Calculated properties

| Crystal | Space group | Case | Functional | Remark | Result |
|---|---|---|---|---|---|
| Ta5Al3 | Cmmm | Si substituting for Al (next to 4 Al and 8 Ta), 1 in 12 | LDA | - | average DOS within approximately ±0.4 eV of the Fermi level 0.591 states/eV per atom |
| monoclinic Hf3Zr3CN3 | Cm, No. 8 | Bi substitutional on Hf (next to 3 N), sublattice concentration 1/9 | r2SCAN+SOC | - | average DOS within approximately ±0.4 eV of the Fermi level 0.390 states/eV per atom |
| trigonal Ti2Ge | P31m, No. 157 | Al substitutional on Ge (site 1 of 2), sublattice concentration 1/9 | GGA-PBEsol | - | average DOS within approximately ±0.4 eV of the Fermi level 0.777 states/eV per atom |
| hexagonal Hf4ZnGaN2 | P-6m2, No. 187 | - | HSE | - | average DOS within approximately ±0.4 eV of the Fermi level 0.247 states/eV per atom |
| Co2NiCuAl4 | P4/mmm | neutral Ni vacancy, 32-atom cell | BEEF-vdW | - | average DOS within approximately ±0.4 eV of the Fermi level 0.484 states/eV per atom; spin polarization near the Fermi level -7.68 %; maximum local spin moment 0.583 μB |
| tetragonal Zr3Pd12In | P4/mmm, No. 123 | Au substitutional on Pd (site 3 of 5), sublattice concentration 1/24 | r²SCAN | - | average DOS within approximately ±0.4 eV of the Fermi level 0.116 states/eV per atom |
| rhombohedral RhCo2NiAl4 | R-3m, No. 166 | - | HSE03 | - | average DOS within approximately ±0.4 eV of the Fermi level 0.230 states/eV per atom; spin polarization near the Fermi level -0.84 %; maximum local spin moment 1.423 μB |
| In7Sn5 | Pmm2 | Al substituting for Sn (next to 6 In and 6 Sn), 10% Al | mBEEF | doubtful | average DOS within approximately ±0.4 eV of the Fermi level 0.412 states/eV per atom |
| 1T-TaS2 | P-3m1 | - | SCAN+rVV10 | - | average DOS within approximately ±0.4 eV of the Fermi level 0.443 states/eV per atom |
| Ti6Ir7Al16 | Fm-3m | Ta substituting for Ti, 1 in 6 | GGA-PBEsol | - | average DOS within approximately ±0.4 eV of the Fermi level 0.454 states/eV per atom |
| Sr2Ag4ZnAl3 | P-4m2 | - | r²SCAN | - | average DOS within approximately ±0.4 eV of the Fermi level 0.506 states/eV per atom |
| L12 titanium trialuminide | Pm-3m, No. 221 | Zn substitutional on Al, sublattice concentration 1/24 | HSE | - | average DOS within approximately ±0.4 eV of the Fermi level 0.423 states/eV per atom |